| formula | system | theory | remark | IR band intensity per simulation cell (electric field along the surface normal) [km/mol] |
|---|---|---|---|---|
| α-cristobalite SiO2(101) with 4.9 single silanols per nm² | band of the antisymmetric C-H stretch of CH3 bonded to N (the lower in wavenumber of 2 such; 6 modes per cell) at the reacting site after the step Ge-O-H* + Hf(NMe2)4 → Ge-O-Hf(NMe2)3* + HNMe2 (earlier: GeCl4 binds at O-H and loses Cl as HCl, then H2O replaces the grafted group's Cl with OH, releasing HCl (three times)), 1.6 nm² cell | DFT (PBEsol) | not checked against measurements; the product may have lower forms | 88 |
| Si(110) covered with hydrogen except at the reacting site | band of the bend of SiH bonded to three Si (the higher in wavenumber of 2 such; one mode per cell) beside the reacting site before the step SiH3CH3(g) → SiH2CH3* + H* (at two bonded surface atoms (bare Si and bare Si)), 1.3 nm² cell | r2SCAN+rVV10 | not checked against measurements | 0.3 |
| β-phase Si3N4 (0001) surface with areal densities of 6.0 NH2/nm² and 6.0 NH/nm² | band of the Mo-N stretch of N bonded to Mo and Si (mixed with the twist of NH2 bonded to two Si; Si-N stretch of N bonded to Mo and Si; one mode per cell) at the reacting site after the step N-H* + MoCl5 → N-MoCl4* + HCl, 1.5 nm² cell | r2SCAN+rVV10 | not checked against measurements; other bonds also changed, which the equation doesn't show; the product may have lower forms | 160 |